Calculated properties

Compound  System  Functional  Remark  Transition level above valence band of amorphous In3GaZn2O8 (-1/-2) [eV]
interstitial O near the interface of amorphous HfO2 on amorphous In3GaZn2O8  4.3 Å into the amorphous In3GaZn2O8 from interface 2, bonded to 1 In + 2 O at charge +2, bonded to 3 In + 1 Zn at charge -2  HISS  one site in one model; a metastable level in HSE06; includes a wider rearrangement of the stack; not converged with the cell's size; the same calculation in HSE06 missed its lab check  1.29